| formula | symmetry | case | functional | remark | result |
|---|---|---|---|---|---|
| amorphous mixed oxide of indium, gallium and zinc in the atomic proportions 4:2:3 | - | In atom (neighbours O at 2.12, 2.19, 2.19, 2.23, 2.24 and 2.47 Å; nearest metal Zn at 3.09 Å; 4.97 Å from the defect) at an O vacancy (charge +1; the missing O was bonded to 3 In and 1 Zn; nearest metals Zn at 2.0 Å, In at 2.1 Å, In at 2.6 Å, In at 3.1 Å and Zn at 3.6 Å) | r2SCAN | a learned potential made the glass; it may ionize in a larger cell; this form is never the stable one in HSE06 | local s spin magnetization inside the PAW sphere 0.008 electrons; p contribution to the atom's net spin in its projector augmented-wave (PAW) sphere 0.004 electrons; d spin density integrated over the atom's PAW sphere 0.001 electrons |
| low-density amorphous InGaZnO4 (5.24 g/cm³) | - | Ga atom (bonded to 4 O; 3.31 Å from the defect) at an O vacancy holding one H (charge +1; as H on metal; the missing O was bonded to 2 Ga and 1 Zn; nearest metals Ga at 1.8 Å, Ga at 1.9 Å, Zn at 2.6 Å, Zn at 3.0 Å and Zn at 3.2 Å) | r2SCAN | such values missed their lab check; a learned potential made the glass | ⁷¹Ga QCC (C_Q) -5.7 MHz; electric field gradient asymmetry parameter 0.54 |
| In2O3 in the amorphous state | - | O atom (bonded to 4 In at 2.08 to 2.41 Å), defect-free, quenched sample 1 | LAK on r2SCAN geometries | such values missed their lab check; a learned potential made the glass | NQCC C_Q for ¹⁷O 1.52 MHz |
| atomic Cl adsorbed on Si/Ti-terminated C54-TiSi2(131) (axes a < b < c) | - | - | r2SCAN+rVV10//rev-vdW-DF2 | the same calculation in rev-vdW-DF2 missed its lab check on binding energies | ΔG_ads (harmonic approximation, 200 °C, 10 Pa) -3.38 eV; ΔG_ads (harmonic approximation, 300 °C, 10 Pa) -3.19 eV; ΔG_ads (harmonic approximation, 400 °C, 10 Pa) -2.99 eV |
| Ge–H bond cleavage by F⁻ in the germanium cluster model GeH(GeH3)2–H in aqueous solution | - | no further explicit waters, etchant at 1 mol/L, direct path with no adduct | ωB97M-V/SMD//B3LYP-D4 | this method missed its lab check; with so few waters the separated reactants lie too high, so the etchant seems too reactive | electronic energy of the entrance-channel complex relative to the separated-reactant asymptote -3.5 kJ mol⁻¹; electronic energy of the post-reactive complex measured from the reactants at infinite separation 97.5 kJ mol⁻¹ |
| amorphous sp²-bonded BN | - | reaction B-N + H2 → B-H + H-N of one molecule with one B-N bond, at one 1.51 Å bond picked for a low transition state and for a low product, with the attacked B bonded to 3 N, and the leaving N to 3 B at angles of 105° and 135° to the bond | transition-state theory on r2SCAN+rVV10 | not checked against measurements; the glass is a bond-switching model; the highest of 3 saddles; no tunnelling or back reaction | pre-exponential factor including the ZPE term at 25 °C (log10 of the value in s⁻¹) 12.9; log₁₀ of the elementary-step rate constant in s⁻¹ once the molecule has reached the bond, at 400 °C 5.3; log10 of the rate in s⁻¹, normalized per bond, at the equilibrium gas loading for 1 bar and 400 °C -1.6; pre-exponential factor including the ZPE term at 400 °C (log10 of the value in s⁻¹) 12.8; log₁₀ of the elementary-step rate constant in s⁻¹ once the molecule has reached the bond, at 900 °C 8.4; log10 of the rate in s⁻¹, normalized per bond, at the equilibrium gas loading for 1 bar and 900 °C 2.2 |
| reaction Ni(CH2CHCH2)Cp(g) + 5 Al(CH3)3(g) → NiAl3(s) + 2 AlCp(g) + 13/2 C2H2(g) + 16 H2(g) | - | - | CCSD(T) with measured sublimation enthalpies and rev-vdW-DF2's formation energy of the solid | - | enthalpy of reaction at 298 K 19.03 eV |
| gas-phase electron-impact dissociative ionization Sr(O2CH) + e⁻ → O2CH⁺ (rearranged) + Sr + 2e⁻ | - | - | B2GP-PLYP-D3(BJ)//ωB97X-D3(BJ) | not checked against measurements | reaction threshold energy from thermochemistry at 0 K 12.21 eV |
| LuPdIn | P-62m | - | r2SCAN | not checked against measurements | In-s fraction of the projected DOS at the Fermi energy 2 %; PDOS_In-p(EF)/ΣPDOS(EF) 33 % |
| gaseous SiHClBr2 | - | name: dibromochlorosilane | ωB97M-V without VV10//ωB97X-D3(BJ) | - | μ_tot 0.70 D; static isotropic electronic polarizability α_iso 12.0 Å³ |
| rutile-phase TiO2 with 1 substitutional Zr on the Ti sublattice per 8-formula-unit supercell | - | (110) film clamped to the lattice of IrO2, space group P1, the ideal rutile cell's axes a ≤ b | PBEsol on r2SCAN+rVV10 geometries | not checked against measurements; for one orientation of the dopants | ⟨Z*aa⟩ of Ti 6.34 e; average Born dynamical charge of Ti along b 6.35 e; average Born effective charge of Ti along the c axis 6.82 e; ⟨Z*aa⟩ of Zr 6.13 e; average Born dynamical charge of Zr along b 6.14 e; average Born effective charge of Zr along the c axis 6.84 e |
| bare W(110) | - | O atom (bonded to C, and to W of the surface) of intact adsorbed Mo(CO)6, coverage 0.88 per nm² | r2SCAN on r2SCAN+rVV10 geometries | at best metastable, as a reacted form is lower | ground-state partial charge on O from Bader analysis -1.14 e; q_Bader(O) with the core hole (hole charge included) -0.76 e; Bader electron gain ΔN of the adsorbate in response to core ionization (overestimates the transferred charge) 0.87 |
| beta-N4Si3 | P63/m | complex formed by a boron atom occupying a silicon lattice site and interstitial hydrogen, net spin 0 μB at charge 0 and 1 μB at charge -1, in a metastable form at charge 0 | r2SCAN | a lower electronic state was found; one charge is never the lowest (negative U); one vibration describes it poorly; such values missed their lab check | Huang–Rhys factor S for relaxation in charge state 0 from the geometry of charge state -1 15; effective vibrational energy ħΩ of the charge 0 state along the 0/-1 configuration coordinate 305 meV; effective vibrational energy ħΩ of the charge -1 state along the 0/-1 configuration coordinate 62 meV |
| flat, adsorbate-free fcc Ir(111) surface | - | primitive surface cell | PBEsol + spin-orbit coupling + Boltzmann transport | the same calculation in r2SCAN missed its lab check | surface diffuseness 1 − p (0 = fully specular) 0.490; surface-scattering contribution to the resistivity–thickness product per surface, thick-film limit 3.06 μΩ cm nm; 1 - p, unrelaxed (0 for a specular surface) 0.489; resistivity increase due to surface scattering times film thickness, per surface, for thick films with specularity set to zero 6.23 μΩ cm nm |
| C at the Σ13 (431)[-111] symmetric tilt grain boundary in fcc Cu | - | one solute atom per 0.98 nm² | PBEsol | only its sign in r2SCAN was checked against measurements | Rice-Wang strengthening energy per solute atom (positive = strengthening, negative = embrittling), solute in its most stable site on either fracture surface 0.17 eV |
| gaseous SiOF(OH) | - | name: fluoro(hydroxo)oxosilicon | ωB97X-D3(BJ) | - | distance from the Si centre to the nearest ligand O atom 1.506 Å; longest Si–O distance from the central atom to a ligand 1.612 Å; internuclear separation R(Si–F) 1.572 Å; smallest ∠(F–Si–O) 104 degrees; ∠(F–Si–O)_max 127 degrees; bond angle ∠(O–Si–O) 129 degrees |
| gaseous bis(cyclopentadienyl)dimethylzirconium (ZrCp2Me2) | - | Zr atom (bonded to 12 C), isolated molecule | r2SCAN ΔSCF on r2SCAN+rVV10 geometries | its lab check passed, but lacked some of these elements; its calibration, in a metal, may not carry over; less sure for a transition metal in a compound | Zr 3d5/2 binding energy (referenced to the vacuum level, calibrated to one measured line) 185.81 eV |
| the gas-phase reaction Sn(tBu)Cl3 → SnCl3 + tBu | - | - | a collision-limit estimate on r2SCAN-D4//PBE0-D3(BJ) | not checked against measurements | upper limit of log10 k∞ (k∞ in s⁻¹) at 200 °C -4.1; upper limit of log10 k∞ (k∞ in s⁻¹) at 300 °C 0.2; upper limit of log10 k∞ (k∞ in s⁻¹) at 400 °C 3.2 |
| hydroxylated monoclinic HfO2(-111) surface (2.3 terminal OH/nm², 2.3 bridging OH/nm²) | - | surface O atom (bonded to 3 Hf, and to Si of the adsorbate; 1.2 Å below the adsorbate-free surface's top heavy atom) beside intact adsorbed SiH4, coverage 0.76 per nm² | r2SCAN on r2SCAN+rVV10 geometries | - | ground-state partial charge on O from Bader analysis -1.52 e; q_Bader(O) with the core hole (hole charge included) -0.92 e |
| molybdenum deposition on a Mo(321) substrate by thermal ALD with sequential CpMo(NO)(CO)2 and NH3 exposures | - | doses: 10 Pa for 2 s then 100 Pa for 10 s, with 5 s purges | a mean-field microkinetic model on optB88-vdW//rev-vdW-DF2 (worse than guessing on published processes) | this model missed its lab check; every site acts as a step edge in the model; the model has no sink for the precursor's carbon, so any that stays limits growth; saturation is unsure, as dense layers rebuild the surface; no growth of Mo, with solid C favoured; that may be false, as this functional puts deposition too far uphill | net GPC (Mo, 200 °C) 0.00 atoms/nm²; net GPC (Mo, 300 °C) 0.0053 atoms/nm²; net GPC (Mo, 400 °C) 0.075 atoms/nm² |
| clean Si(111)-2×2 with adatoms | - | reaction SiH3Cl(g) → SiH2Cl* + H* (dissociative adsorption; SiH2Cl goes to the Si rest atom and H to the Si adatom) at an adatom and the nearest rest atom (bare Si and bare Si), 1.54 nm² cell | r2SCAN+rVV10 | - | zero-point correction to the barrier height measured from the adsorbed reactants -0.04 eV; zero-point energy of the transition state relative to that of the isolated reactants -0.03 eV; zero-point correction to the adsorption energy of the unreacted molecule 0.01 eV; zero-point correction to the reaction energy (from the separated reactants to the product) 0.04 eV |
| amorphous mixed oxide of indium, gallium and zinc in the atomic proportions 1:2:1 | - | O atom (bonded to 1 In and 2 Ga; 2.70 Å from the defect) at an O vacancy holding two H (charge +2; as one H on metal and a hydroxyl; the missing O was bonded to 1 In, 2 Ga and 1 Zn; nearest metals Zn at 1.8 Å, In at 2.0 Å, Ga at 2.4 Å, Ga at 2.8 Å and Ga at 3.2 Å) | r2SCAN | not checked against measurements; a learned potential made the glass; includes a lasting rearrangement of the glass; without the cell's charged background, about 0.2 eV higher per unit of positive charge; with the core hole its sign may differ | ΔEB(O 1s, initial state) with respect to the pristine-film O average 0.17 eV; initial-state O 1s core-level shift (CLS) from the same atom's binding energy in the pristine structure -0.01 eV |
| interfacial C in the Rh(111)/Ti-TiN(111) coincidence interface (Ti-terminated TiN) | - | one solute atom per 1.00 nm², matched at 16:13 surface cells, rotated by 13.9°, TiN strained by -0.4% and -0.4% | PBEsol | the same calculation in r2SCAN missed its lab check; an idealized interface, with no sites tried inside the TiN; the conductor would break within itself first | Rice-Wang change in work of separation per solute atom, solute on the TiN fracture surface (negative if embrittling) -0.02 eV |
| gas-phase dissociative ionization e⁻ + GeH2(NMe2)2 → GeH(NMe2)2 + H⁺ + 2 e⁻ | - | - | B2GP-PLYP-D3(BJ)//ωB97X-D3(BJ) | not checked against measurements | reaction threshold energy from thermochemistry at 0 K 16.93 eV |
| antipolar o-Hf0.5Zr0.5O2 (Pbca) with Si substituted at 6.25% of the cation sites | - | clamped to the polar phase's (001) plane at +3% biaxial strain, in its own lowest orientation, one quasi-random Hf15Zr15Si2O64 cell | HSE06 on r2SCAN+rVV10 geometries | not checked against measurements | energy difference with respect to the film in the monoclinic phase 151.7 meV per formula unit |
| polar orthorhombic (Pca21) Hf0.5Zr0.5O2 | - | (111) film at -2% biaxial strain, one quasi-random Hf16Zr16O64 cell, uniform polarization reversal with oxygen crossing the cation planes, through Pbcm | r2SCAN+rVV10 | - | mean anion displacement relative to the cations 0.656 Å; mean effective charge of an anion over its switching displacement -2.03 e |
| Sr(O2CH)(g) + e⁻ → Sr(g) + O2CH⁻(g) | - | - | PBE0-D3(BJ)//ωB97X-D3(BJ) | not checked against measurements | reaction threshold energy from thermochemistry at 0 K 1.34 eV |
| gaseous C2H5Br | - | name: bromoethane | r2SCAN-D4//ωB97X-D3(BJ) | not checked against measurements | EA (adiabatic, anion made up of loosely associated fragments) 0.68 eV; vertical detachment energy of the anion (weakly bound fragments) 3.50 eV |
| B + Fe system (two neutral atoms in free space) | - | lowest electronic state found, head-on collision, by centre-of-mass energy | scalar-relativistic LDA | not checked against measurements | r_min at 1 eV 1.183 Å; r_min at 3 eV 1.132 Å; r_min at 10 eV 1.018 Å; r_min at 30 eV 0.864 Å; r_min at 100 eV 0.670 Å; r_min at 300 eV 0.4933 Å |
| Cu_4 on clean ZrN(100) | - | lowest heaped or upright form | r2SCAN+rVV10 | the program warned about an electronic state | shortest Cu-Cu distance in the cluster 2.21 Å; shortest interatomic distance to N in the surface 1.86 Å; Σq_Bader over the cluster atoms -1.06 e; total Hirshfeld spin moment of the cluster 0.0 μB; adhesion energy of the cluster to the support, without cluster relaxation energy (positive = attractive) 5.56 eV |
| splitting of chemisorbed Al(C2H5) into a aluminum adatom and adsorbed C2H5 on IrAl(110) with a mixed aluminum/iridium termination | - | - | harmonic transition-state theory on optB88-vdW//rev-vdW-DF2 | the same calculation in rev-vdW-DF2 missed its lab check on barriers; a much lower path may exist | lg(k_fwd/s⁻¹) at 200 °C -3.9; lg(k_fwd/s⁻¹) at 300 °C -1.1; lg(k_fwd/s⁻¹) at 400 °C 0.9; log10 of the reverse reaction rate per site in s⁻¹ at unit coverages and 300 °C 6.0 |
| substitutional I on one Si site 4.1 Å below the Si-terminated NbSi2(10-12) surface | - | - | r2SCAN+rVV10 on rescaled rev-vdW-DF2 geometries | the same calculation in rev-vdW-DF2 missed its lab check on pure metals | I-for-Si substitutional energy with μ(I) = E(HI, gas) − ½E(H2, gas) and μ(Si) = E(solid Si) per atom 3.28 eV |